Computed values

Compound; Symmetry; Functional; Cell volume per atom [A^3/atom]
TiV2WN2; Imm2; GGA-PBEsol; 11
Cd3HgZnS5; R3m; GGA-PBEsol; 24
Hg4Zn2Se3Te2S; Cm; GGA-PBEsol; 28
Ta2CN; Cmc2_1; r²SCAN; 11